Calculated properties

HSE06+SOC predicts that electrons in RbAsO2 in Pbcm has a Seebeck coefficient S at T = 900 K and doping concentration 1e+18 cm⁻³ of -824 μV K⁻¹, a Seebeck coefficient S at T = 900 K and doping concentration 1e+19 cm⁻³ of -625 μV K⁻¹, a Seebeck coefficient S at T = 900 K and doping concentration 1e+20 cm⁻³ of -427 μV K⁻¹ and a Seebeck coefficient S at T = 900 K and doping concentration 1e+21 cm⁻³ of -229 μV K⁻¹.

HSE06+SOC gives negative charge carriers (e⁻) in tetragonal MoTaN in P4/nmm a Seebeck coefficient S at T = 900 K and doping concentration 1e+18 cm⁻³ of 9 μV K⁻¹, a Seebeck coefficient S at T = 900 K and doping concentration 1e+19 cm⁻³ of 9 μV K⁻¹, a Seebeck coefficient S at T = 900 K and doping concentration 1e+20 cm⁻³ of 9 μV K⁻¹ and a Seebeck coefficient S at T = 900 K and doping concentration 1e+21 cm⁻³ of 13 μV K⁻¹.

r2SCAN+SOC predicts that negative charge carriers (e⁻) in monoclinic diantimony tritelluride in C2/m (remark: The undoped crystal's own electrons and holes change the coefficient by 10 μV/K or more up to 10¹⁹ per cm³ at 600 K and up to 10²⁰ at 900 K, and the second set's often at heavier doping and lower temperature too. Those values hang on the gap, and on giving electrons and holes the same relaxation time. r2SCAN usually makes a gap too narrow. HSE06 gives these bands a gap of 0.38 eV) has a Seebeck coefficient S at T = 900 K and doping concentration 1e+18 cm⁻³ of -52 μV K⁻¹, a Seebeck coefficient S at T = 900 K and doping concentration 1e+19 cm⁻³ of -115 μV K⁻¹, a Seebeck coefficient S at T = 900 K and doping concentration 1e+20 cm⁻³ of -177 μV K⁻¹ and a Seebeck coefficient S at T = 900 K and doping concentration 1e+21 cm⁻³ of -68 μV K⁻¹.

HSE06+SOC predicts that negative charge carriers (e⁻) in hexagonal hafnium(IV) sulfide in P6$_{3}$/mmc has a Seebeck coefficient S at T = 900 K and doping concentration 1e+18 cm⁻³ of -693 μV K⁻¹, a Seebeck coefficient S at T = 900 K and doping concentration 1e+19 cm⁻³ of -495 μV K⁻¹, a Seebeck coefficient S at T = 900 K and doping concentration 1e+20 cm⁻³ of -300 μV K⁻¹ and a Seebeck coefficient S at T = 900 K and doping concentration 1e+21 cm⁻³ of -131 μV K⁻¹.

r2SCAN+SOC predicts that hole-type charge carriers in B2 GaRh (remark: The undoped crystal's own electrons and holes change the coefficient by 10 μV/K or more up to 10²¹ per cm³ at 300 K, up to 10²¹ at 600 K and up to 10²¹ at 900 K, and the second set's often at heavier doping and lower temperature too. Those values, of which some even have their sign reversed, hang on the overlap, and on giving electrons and holes the same relaxation time. HSE06 gives these bands no gap) has a Seebeck coefficient S at T = 900 K and doping concentration 1e+18 cm⁻³ of -14 μV K⁻¹, a Seebeck coefficient S at T = 900 K and doping concentration 1e+19 cm⁻³ of -14 μV K⁻¹, a Seebeck coefficient S at T = 900 K and doping concentration 1e+20 cm⁻³ of -14 μV K⁻¹ and a Seebeck coefficient S at T = 900 K and doping concentration 1e+21 cm⁻³ of -13 μV K⁻¹.

HSE06+SOC predicts that electrons in BaLa2Ti3O10 in Cmcm has a Seebeck coefficient S at T = 900 K and doping concentration 1e+18 cm⁻³ of -570 μV K⁻¹, a Seebeck coefficient S at T = 900 K and doping concentration 1e+19 cm⁻³ of -372 μV K⁻¹ and a Seebeck coefficient S at T = 900 K and doping concentration 1e+20 cm⁻³ of -176 μV K⁻¹.

HSE06+SOC predicts that negative charge carriers (e⁻) in rhombohedral BOYS in R$\bar{3}$ has a Seebeck coefficient S at T = 900 K and doping concentration 1e+18 cm⁻³ of -553 μV K⁻¹, a Seebeck coefficient S at T = 900 K and doping concentration 1e+19 cm⁻³ of -356 μV K⁻¹, a Seebeck coefficient S at T = 900 K and doping concentration 1e+20 cm⁻³ of -171 μV K⁻¹ and a Seebeck coefficient S at T = 900 K and doping concentration 1e+21 cm⁻³ of -42 μV K⁻¹.

HSE06+SOC gives electrons in matlockite-type BaClF in P4/nmm a Seebeck coefficient S at T = 900 K and doping concentration 1e+18 cm⁻³ of -564 μV K⁻¹, a Seebeck coefficient S at T = 900 K and doping concentration 1e+19 cm⁻³ of -366 μV K⁻¹ and a Seebeck coefficient S at T = 900 K and doping concentration 1e+20 cm⁻³ of -179 μV K⁻¹.

r2SCAN+SOC predicts that hole-type charge carriers in orthorhombic Sn$_{2}$BaO$_{3}$ in Imma (remark: The undoped crystal's own electrons and holes change the coefficient by 10 μV/K or more up to 10¹⁸ per cm³ at 900 K, and the second set's often at heavier doping and lower temperature too. Those values hang on the gap, and on giving electrons and holes the same relaxation time. r2SCAN usually makes a gap too narrow. HSE06 gives these bands a gap of 1.28 eV) has a Seebeck coefficient S at T = 900 K and doping concentration 1e+18 cm⁻³ of 485 μV K⁻¹, a Seebeck coefficient S at T = 900 K and doping concentration 1e+19 cm⁻³ of 435 μV K⁻¹, a Seebeck coefficient S at T = 900 K and doping concentration 1e+20 cm⁻³ of 244 μV K⁻¹ and a Seebeck coefficient S at T = 900 K and doping concentration 1e+21 cm⁻³ of 76 μV K⁻¹.

r2SCAN+SOC predicts that negative charge carriers (e⁻) in orthorhombic BeGeAsP in I2$_{1}$2$_{1}$2$_{1}$ (remark: The undoped crystal's own electrons and holes change the coefficient by 10 μV/K or more up to 10¹⁸ per cm³ at 900 K, and the second set's often at heavier doping and lower temperature too. Those values hang on the gap, and on giving electrons and holes the same relaxation time. r2SCAN usually makes a gap too narrow. HSE06 gives these bands a gap of 1.32 eV) has a Seebeck coefficient S at T = 900 K and doping concentration 1e+18 cm⁻³ of -541 μV K⁻¹, a Seebeck coefficient S at T = 900 K and doping concentration 1e+19 cm⁻³ of -416 μV K⁻¹, a Seebeck coefficient S at T = 900 K and doping concentration 1e+20 cm⁻³ of -234 μV K⁻¹ and a Seebeck coefficient S at T = 900 K and doping concentration 1e+21 cm⁻³ of -110 μV K⁻¹.

r2SCAN+SOC predicts that holes in SrLaAuTe2Se in Cmcm (remark: The undoped crystal's own electrons and holes change the coefficient by 10 μV/K or more up to 10¹⁸ per cm³ at 900 K, and the second set's often at heavier doping and lower temperature too. Those values hang on the gap, and on giving electrons and holes the same relaxation time. r2SCAN usually makes a gap too narrow. HSE06 gives these bands a gap of 1.34 eV) has a Seebeck coefficient S at T = 900 K and doping concentration 1e+18 cm⁻³ of 607 μV K⁻¹, a Seebeck coefficient S at T = 900 K and doping concentration 1e+19 cm⁻³ of 437 μV K⁻¹, a Seebeck coefficient S at T = 900 K and doping concentration 1e+20 cm⁻³ of 250 μV K⁻¹ and a Seebeck coefficient S at T = 900 K and doping concentration 1e+21 cm⁻³ of 106 μV K⁻¹.

r2SCAN+SOC predicts that negative charge carriers (e⁻) in monoclinic Ti$_{3}$O$_{3}$N$_{2}$ in Cm has a Seebeck coefficient S at T = 900 K and doping concentration 1e+18 cm⁻³ of -695 μV K⁻¹, a Seebeck coefficient S at T = 900 K and doping concentration 1e+19 cm⁻³ of -497 μV K⁻¹, a Seebeck coefficient S at T = 900 K and doping concentration 1e+20 cm⁻³ of -300 μV K⁻¹ and a Seebeck coefficient S at T = 900 K and doping concentration 1e+21 cm⁻³ of -113 μV K⁻¹.

HSE06+SOC predicts that holes in BaSr2S3 in P-3m1 has a Seebeck coefficient S at T = 900 K and doping concentration 1e+18 cm⁻³ of 735 μV K⁻¹, a Seebeck coefficient S at T = 900 K and doping concentration 1e+19 cm⁻³ of 537 μV K⁻¹, a Seebeck coefficient S at T = 900 K and doping concentration 1e+20 cm⁻³ of 342 μV K⁻¹ and a Seebeck coefficient S at T = 900 K and doping concentration 1e+21 cm⁻³ of 170 μV K⁻¹.

HSE06+SOC gives hole-type charge carriers in rhombohedral SiAsSe$_{3}$ in R$\bar{3}$ a Seebeck coefficient S at T = 900 K and doping concentration 1e+18 cm⁻³ of 621 μV K⁻¹, a Seebeck coefficient S at T = 900 K and doping concentration 1e+19 cm⁻³ of 423 μV K⁻¹, a Seebeck coefficient S at T = 900 K and doping concentration 1e+20 cm⁻³ of 228 μV K⁻¹ and a Seebeck coefficient S at T = 900 K and doping concentration 1e+21 cm⁻³ of 72 μV K⁻¹.

r2SCAN+SOC predicts that hole-type charge carriers in wurtz-stannite CdCu$_{2}$SiSe$_{4}$ (remark: The undoped crystal's own electrons and holes change the coefficient by 10 μV/K or more up to 10¹⁸ per cm³ at 900 K, and the second set's often at heavier doping and lower temperature too. Those values hang on the gap, and on giving electrons and holes the same relaxation time. r2SCAN usually makes a gap too narrow. HSE06 gives these bands a gap of 1.53 eV) has a Seebeck coefficient S at T = 900 K and doping concentration 1e+18 cm⁻³ of 220 μV K⁻¹, a Seebeck coefficient S at T = 900 K and doping concentration 1e+19 cm⁻³ of 511 μV K⁻¹, a Seebeck coefficient S at T = 900 K and doping concentration 1e+20 cm⁻³ of 328 μV K⁻¹ and a Seebeck coefficient S at T = 900 K and doping concentration 1e+21 cm⁻³ of 164 μV K⁻¹.

r2SCAN+SOC predicts that hole-type charge carriers in orthorhombic C$_{4}$H$_{14}$F$_{5}$N$_{2}$Sc in Ibam (remark: The holes are so heavy that they may hop rather than move in bands, which the calculation assumes) has a Seebeck coefficient S at T = 900 K and doping concentration 1e+18 cm⁻³ of 838 μV K⁻¹, a Seebeck coefficient S at T = 900 K and doping concentration 1e+19 cm⁻³ of 640 μV K⁻¹, a Seebeck coefficient S at T = 900 K and doping concentration 1e+20 cm⁻³ of 441 μV K⁻¹ and a Seebeck coefficient S at T = 900 K and doping concentration 1e+21 cm⁻³ of 242 μV K⁻¹.